{"compound": "MoRu", "space_group": "P6̄m2", "system": "neutral Mo-on-Ru antisite defect, (0001) biaxial strain ε = +1.2%, 36-atom cell, Mo-rich limit", "method": "r2SCAN", "E_f [eV]": 1.0}